bare Ru(0001), ordered monolayer of the thiol C11H22S (R-SH → RS* + ½ H2, R = undec-10-enyl), 3.97 molecules per nm², 1 per cell by optB88-vdW on rev-vdW-DF2 geometries (remark: this kind of calculation missed its lab check; such changes were mostly too negative; noisy by about 0.05 eV) → ΔWF upon coating -2.00 eV
adsorbate-free W(110) surface, ordered monolayer of the alkyne C14H26 (R-C≡CH → RCC* + ½ H2, R = dodecyl), molecular coverage 4.72 nm⁻², 1 per periodic cell by BEEF-vdW on rev-vdW-DF2 geometries (remark: this kind of calculation missed its lab check; such changes were mostly too negative) → ΔWF upon coating -1.03 eV
unmodified HfO2(-111) in the monoclinic phase, ordered monolayer of the phosphonic acid C11H25O4P (R-PO(OH)2 → RPO3H* + H*, R = 11-hydroxyundecyl, H* on a surface anion), molecular coverage 2.29 nm⁻², 1 per periodic cell by optB88-vdW on rev-vdW-DF2 geometries (remark: this kind of calculation missed its lab check; such changes were mostly too negative; protons moved, so the layer isn't quite the equation's product) → coating-induced work function change Δφ from the vacuum level shift under flat-band conditions -1.34 eV
bare TiN(100) surface, ordered monolayer of the phosphonic acid C8H19O3P (R-PO(OH)2 → RPO3H* + ½ H2, R = octyl), molecular coverage 4.48 nm⁻², 2 per periodic cell by r2SCAN+rVV10 on rev-vdW-DF2 geometries (remark: this kind of calculation missed its lab check; such changes were mostly too negative) → ΔWF upon coating 0.53 eV
clean TiO2 anatase (101), ordered monolayer of the sulfonic acid C12H26O3S (R-SO3H → RSO3* + H*, R = dodecyl, H* on a surface anion), molecular coverage 2.58 nm⁻², 1 per periodic cell by r2SCAN+rVV10 on rev-vdW-DF2 geometries (remark: this kind of calculation missed its lab check; such changes were mostly too negative) → coating-induced work function change Δφ from the vacuum level shift under flat-band conditions -0.10 eV
adsorbate-free Co(0001) surface, ordered monolayer of the phosphonic acid C2H7O3P (R-PO(OH)2 → RPO3H* + ½ H2, R = ethyl), molecular coverage 4.76 nm⁻², 1 per periodic cell by optB88-vdW on rev-vdW-DF2 geometries (remark: this kind of calculation missed its lab check; such changes were mostly too negative; noisy by about 0.05 eV) → ΔWF upon coating -1.65 eV
bare (0001)-oriented α-Al2O3 substrate, ordered monolayer of the carboxylic acid C3H6O2 (R-COOH → RCOO* + H*, R = ethyl, H* on a surface anion), molecular coverage 2.56 nm⁻², 1 per periodic cell by rev-vdW-DF2 (remark: this kind of calculation missed its lab check; such changes were mostly too negative) → coating-induced work function change Δφ from the vacuum level shift under flat-band conditions -0.49 eV
bare Cu(111), ordered monolayer of the thiol C8H18S (R-SH → RS* + ½ H2, R = octyl), 4.55 molecules per nm², 1 per cell by optB88-vdW on rev-vdW-DF2 geometries (remark: this kind of calculation missed its lab check; without the metal adatoms that real thiolates bind; such changes were mostly too negative; noisy by about 0.05 eV) → ΔWF upon coating -1.04 eV